First-principles data

formula, symmetry, system, method, result
Ag2CdSnSeS3, Cm, Sb(Sn) center, r2SCAN+rVV10 with HSE06 band edges, free-to-bound emission linewidth at room temperature (hole capture in charge state 0) 0.30 eV
columbite-type CaNb2O6(100) slab, -, terminated by O over Nb, r2SCAN, calculated band gap at the surface 3.80 eV